Calculations on CoCu5S8 (R-3m) with SevenNet-0 (machine-learned potential) yield a G_H of 20.69 GPa, a polycrystalline Young's modulus (Hill) of 58.24 GPa, an ω_max(Γ) of the simulation cell of 378.4 cm^-1, a ΔE_mix vs. Fd-3m Co3S4 and Fd-3m Cu3S4 of -5.348 meV/atom, a Poisson's ratio from the Hill-averaged bulk and shear moduli of 0.407 and a speed of sound (longitudinal, polycrystalline) of 5.374 km/s. With HSE06@PBE, we obtain for a 2D slab of TeSeO6 (C2) (2 layers) a calculated E_g of 4.22 eV. With rev-vdW-DF2, we obtain for Sc2InGaN4 (Pmm2) (remark: doubtful) a directional harmonic mean hole mass ⟨1/m_h*⟩⁻¹ of 0.566 mₑ. Calculations on nitrogen substituting for oxygen (N_O) (site 1 of 2) in fergusonite gadolinium niobate (12.5% N) with DFT-PBE yield a largest single-site spin moment (m_max) of 6.790 μB. Calculations on a (11-20) slab of TaWN2 (P-6m2) (5.8 Å film) with DFT-PBE yield a density of states N(E) averaged over approximately E_F ± 0.2 eV of 0.605 states/eV per atom. With SevenNet-l3i5 (machine-learned potential), we obtain for KYF4 (R-3m) a formation energy from the elements of -3.75 eV per atom. With PET-OMat-S (machine-learned potential), we obtain for Hg2As3I (C2/c) (remark: without LO-TO splitting) a top zone-centre optical mode of 236 cm^-1. Calculations on a 2D slab of Pt2SSe2Te (P3m1) (1 layer) with PW91 (remark: doubtful: it includes the strain energy of another functional's geometry) yield a formation energy from the elements of -0.32 eV per atom.